Calculated properties

Formula  Symmetry  System  Method  Remark  Result
clean rutile GeO2(110) slab  -  ordered monolayer of the amine C18H39N (R-NH2 → RNH2*, R = octadecyl), packing density 4.2 molecules/nm², 3 per supercell  rev-vdW-DF2  sensitive to the slab's thickness; not every molecule is bonded to the surface  number of tail bonds in the gauche conformation 0 per cell; mean molecule–substrate bond count 0.67 per molecule; average distance from the adsorbate's N to the surface Ge atoms it is bonded to 2.08 Å
platinum dialuminide (PtAl2)  Fm-3m  vacancy-assisted Cd migration, Al-substitutional, in a pair with V_Al, rich limits at Δμ_i = 0 or zero vacancy formation energy, whichever is reached first, without other compounds  RPBE on r²SCAN geometries  the same calculation in r2SCAN missed its lab check; diffusion in real samples may be far faster  Pt-rich activation energy for diffusion via equilibrium vacancies 1.51 eV; Al-rich activation energy for diffusion via equilibrium vacancies 2.83 eV
As_Al near the interface of Al2O3-capped, cation-terminated In0.5Ga0.5As(001)  -  5.8 Å into the amorphous Al2O3 from interface 1, the upper cation-terminated (001) face of In0.5Ga0.5As against Al2O3, at a site bonded to 5 O  HSE  one site in one model  net spin magnetic moment in charge state +1 1 μ_B; closest-neighbor bond length of the As atom, to O, charge state +1 1.812 Å; intrinsic atomic orbital charge, As atom, q = +1 1.65 e; highest Hirshfeld atomic spin density, on As, q = +1 0.34 μ_B
bilayer of a-HfO2 on top of a-InGaZn4O7  -  O atom (bonded to 1 H at 0.98 Å, 1 Ga at 1.99 Å and 1 In at 2.18 Å; bonded to the added H; 5.4 Å into the amorphous InGaZn4O7 from the interface) at Si on Zn's site with added H (charge +3; 3.7 Å into the amorphous InGaZn4O7 from the interface) in a stack  HSE  one small model of the interface; includes a wider rearrangement of the stack  ground-state IAO charge of O -0.79 e
cubic yttrium oxide  -  Co in an interstitial position  DD-RSH-CAM  a lower state may be missing; less sure for a partly filled d or f shell; the carriers may be the host's own; a charge may not be stable; the host's gap may be too wide; this method missed its lab check  E(1-/3-) - E_VBM 6.73 eV; E_CBM - E(1-/3-) 0.35 eV
Pd at the fcc Rh Σ5 (210)[001] symmetric tilt GB  -  most stable site, solute coverage of 1 atom per 0.81 nm²  r²SCAN  -  shortest Pd–Rh interatomic distance involving the solute 2.79 Å; atoms-in-molecules (AIM) charge of the Pd solute atom -0.10 e; V_Voronoi of the Pd solute 16.5 Å³
gaseous Si(SiCl3)Cl  -  name: chloro(trichlorosilyl)silicon  binary-encounter-Bethe (BEB) theory on G0W0 levels//ωB97X-D3(BJ)  not checked against measurements  total ionisation cross section σ_ion for 70 eV electrons 19.9 Å²; total ionisation cross section σ_ion for 100 eV electrons 18.8 Å²; total ionisation cross section σ_ion for 200 eV electrons 14.2 Å²; total ionisation cross section σ_ion for 500 eV electrons 7.97 Å²; total ionisation cross section σ_ion for 1000 eV electrons 4.74 Å²
Si_2O≡Si• dangling bond with added OH, near the Al2O3/Si(001) interface  -  0.6 Å inside the Si from interface 1, where its top (001) surface meets Al2O3  HISS  one site in one model; the site was built around H, so may be tight; a lower structure may be missing; not checked against measurements  free-radical OH binding energy (positive for binding), total charge 0 unchanged 5.05 eV; E_bind (> 0 for bound) with respect to free OH•, E_F at VBM(Si) 4.38 eV; OH binding energy vs. the free radical, positive when bound, E_F at Si mid-gap 5.05 eV; ΔE_b (positive if bound) vs. free •OH, E_F = E_c of Si 4.93 eV